[rigid-ion Morse (force field)] TiZrMg2O6 (space group R3): mean atomic volume = 11 A^3/atom
[MACE-MPA-0 (machine-learned potential)] AlNi2Mg (space group P4/mmm): mean atomic volume = 13 A^3/atom